Formula	Case	Theory	Remark	log10 of the rate constant (s⁻¹) for reaction from the adsorbed state at 300 °C	log10 of the rate constant (s⁻¹) for reaction from the adsorbed state at 400 °C
α-cristobalite SiO2(101) with 2.4 OSi(CH3)3 nm⁻² and 2.4 OH nm⁻²	reaction O-H* + ZnEt2 → O-ZnEt* + C2H6 (first ligand exchange), 1.63 nm² cell	transition-state theory on r2SCAN+rVV10	this method missed its lab check on barriers	5.4	6.4